fcc Co, (110) facet, 7.5 Å film by DFT-LDA => WF 4.79 eV; vs experiment: Co (fcc, Fm-3m): work function 5 eV